alpha-quartz SiO2 (space group P3221), vacancy of Si next to interstitial H, net spin 0 μB at charge -1 and 1 μB at charge -2
functional: hybrid DFT (HSE06)
remark: a lower electronic state was found; one charge is never the lowest (negative U); such energies were too low in their lab check
vertical absorption energy for exciting an electron from the defect at charge -2 to the conduction band: 6.34 eV
vertical emission energy for recombination of a valence band hole with the defect in charge state -2: 1.48 eV